Simulation summary

HSE06 run on orthorhombic Rb3K3Hg3Te2Se in No. 44 (remark: doubtful: it includes the strain energy of another functional's geometry) finished: energy of mixing from RbKHgTe and RbKHgSe in the F-43m structure = -1.038 meV/atom
WC run on CsCl-type CoSi, -2.25% biaxial strain in the (001) plane finished: density of states within about 0.2 eV of the Fermi level = 0.671 states/eV per atom, mean Fermi velocity = 3.357 10⁵ m/s, spin polarisation near the Fermi level = -34.75 %, largest spin moment on one atom = 0.465 μB